InAs (110) [F-43m] grown on MgPSe3 (0001) [R-3] by r2SCAN+rVV10 → ideal work of separation (W_sep) 0.201 J m⁻², shortest nearest-neighbour distance across the interface 3.58 angstrom, interface dipole 0.148 eV
IrO2 (101) [P4_2/mnm] grown on AlInAs2 (100) [P-4m2] [zincblende (110)] by r2SCAN+rVV10 (remark: this method failed a lab check: work of separation) → ideal work of separation (W_sep) 2.13 J m⁻²
Zn (0001) deposited on β-gallia-type Al2O3 (100) by r2SCAN+rVV10 (remark: this method failed a lab check: a work of adhesion's change between two substrates) → separation work 0.410 J m⁻², work of adhesion (limited to the metal's work of cohesion) 0.415 J m⁻², contact angle 106 °
KErTe2 (10-14) [R-3m] grown on CuGaS2 (101) [I-42d] by r2SCAN+rVV10 → ideal work of separation (W_sep) 0.638 J m⁻², shortest nearest-neighbour distance across the interface 2.50 angstrom, interface dipole -0.921 eV